Calculated properties

1. a-SiO₂ slab with 4.1 surface OH per nm², reaction O-H* + MoCl5 → O-MoCl4* + HCl at a full inhibitor layer of tris(dimethylamino)(methyl)silane (bound by SiMe(NMe2)3 + H* → SiC5H15N2* + C2H7N; 1.4 per nm²), less one molecule per cell,, 1.45 nm² surface unit cell, gas-phase pressure of 10 Pa: transition-state theory on rev-vdW-DF2//r²SCAN+rVV10 (remark: not checked against measurements; one patch of a glass that a learned potential made; the slab has a lower form; with estimated vibrations) lg(r_net / s⁻¹) per site, competing pathways excluded, T = 250 °C 2.4, lg(r_net / s⁻¹) per site, competing pathways excluded, T = 400 °C 1.6, lg(r_net / s⁻¹) per site, competing pathways excluded, T = 550 °C 1.1
2. aqueous cleavage of the Si-O bond of Si(OSi(OH)3)2F-OSi(OH)3 (a cluster model of SiO2) by HF2⁻, 3 additional explicit water molecules, 1 M etchant, associative mechanism: LC-ωPBE-D3(BJ)/SMD//B3LYP-D4 (remark: this method missed its lab check; the change with temperature is unreliable) log10 of the per-bond transition state theory rate in s⁻¹ at 80 °C in 1 M etchant 4.5
3. orthorhombic LuSi (Cmcm, No. 63), 0.2 at.% Lu-rich: PBEsol + dilute-defect thermodynamics (remark: the same calculation in r2SCAN missed its lab check on diffusion in compounds; a lower path may exist) effective activation energy for diffusion along c via the Si antisite-vacancy pair at 300 °C (formation + migration) 11.59 eV
4. W(110) (clean surface), reaction AlMe2(OiPr) → AlC4H10O* + CH3* (AlMe2(OiPr) = isopropoxodimethylaluminium) at a full inhibitor layer of (dimethylamino)trimethylsilane (bound by SiMe3(NMe2) → SiC5H14N* + ½ H2; 2.0 per nm²), less one molecule per cell,, 1.48 nm² periodic slab model: rev-vdW-DF2//r²SCAN+rVV10 (remark: not checked against measurements; from a constrained structure, not a true saddle) ΔE_TS (vs. separated reactants) -2.45 eV, change in transition-state energy due to the inhibitor (inhibited − uninhibited, most favorable site on each) 0.10 eV